DFT results

We ran PBEsol ΔSCF on r2SCAN+rVV10 geometries on a Mg atom (in C5H5Mg; bonded to 5 C, and to 3 O of the surface) of the adsorbed product of the step O-H* + MgCp2 → O-Mg(C5H5)* + CpH on hydroxylated β-Ga<sub>2</sub>O<sub>3</sub>(010) at a terminal OH coverage of 5.8 nm⁻² and a bridging OH coverage of 5.8 nm⁻² (at a coverage of 0.73/nm²) (remark: its lab check passed, but had no case like this; its calibration, in a metal, may not carry over; the product may have lower forms) and found that its Mg 2p3/2 core ionization energy (relative to the vacuum level of the surface with no adsorbate, calibrated using one experimental peak) is 55.05 eV.
When a Mg atom (in C5H5Mg; bonded to 5 C, and to 3 O of the surface) of the adsorbed product of the step O-H* + MgCp2 → O-Mg(C5H5)* + CpH on hydroxylated monoclinic (-111) HfO<sub>2</sub> with surface densities of 2.3 × 10¹⁴ cm⁻² terminal OH, 2.3 × 10¹⁴ cm⁻² bridging OH and 2.3 × 10¹⁴ cm⁻² H<sub>2</sub>O (at a coverage of 0.76/nm²) is calculated with PBEsol ΔSCF on r2SCAN+rVV10 geometries (remark: its lab check passed, but had no case like this; its calibration, in a metal, may not carry over; the product may have lower forms), the Mg 2p3/2 core ionization energy (relative to the vacuum level of the surface with no adsorbate, calibrated using one experimental peak) is 54.76 eV.